DFT results

the study of a defect (r2SCAN+rVV10, against HSE06's band edges) predicts that interstitial magnesium in monoclinic Cu2InGaTe2Se2 (C2) has a defect formation energy E_f (EF at midgap, most favorable chemical potentials) of 2.32 eV and an interstitial formation energy at mid-gap (elemental reference) of 0.26 eV. r2SCAN, for its lowest face predicts that tetragonal LuMn2Ga2C (P4/mmm) has a surface energy γ of 1.47 J/m^2 and a Φ of 3.26 eV. HSE06 gives monoclinic Sn3WO6 (C2/c) a theoretical smallest direct band-gap energy Eg,dir of 2.79 eV. r2SCAN gives Mg2Cd2Te3Se (P-4m2) a crystal density of 4.70 g/cm³, an E_hull (compound itself excluded from the hull) of 19 meV per atom and a cohesive energy of the solid of 2.76 eV atom⁻¹. r2SCAN gives tetragonal Li2ZnSnS4 (I-4) a V/N of 21.3 Å³/atom. r2SCAN+D4 gives monoclinic NbSe3 (P2_1/m) a shear elastic modulus of 25 GPa and a Young's modulus of 62 GPa. In experiments on NbSe3 (P21/m), the Young's modulus is 250 GPa (298 K, along chain axis, vibrating reed). r2SCAN gives the tetragonal SmZrPt6(111) surface (P4/mmm) a work function φ of 4.25 eV. r2SCAN gives orthorhombic PdGe a B0 of 137 GPa. r2SCAN+rVV10 predicts that orthorhombic AsO2 (Pnma) (remark: without LO-TO splitting) has a highest phonon wavenumber at q = 0 (without LO–TO splitting) of 959 cm-1. r2SCAN gives Mg3Au2Cd (P-3m1) a crystal density of 8.65 g/cm³, an E_hull (compound itself excluded from the hull) of -4 meV per atom, a cohesive energy of the solid of 2.64 eV atom⁻¹ and a DOS at the Fermi level of 0.26 per eV per atom. G0W0 from r2SCAN (with r2SCAN's spin-orbit coupling added) predicts that Ag2InGaTe4 (I-4) has a theoretical min. direct gap (G0W0, incl. SOC) of 0.99 eV and a theoretical offset of the smallest direct gap above the band gap in G0W0 with SOC of 0.00 eV. r2SCAN predicts that trigonal Cu2GaAlO4 (P-3m1) has a net spin moment of 0.00 μ_B/atom.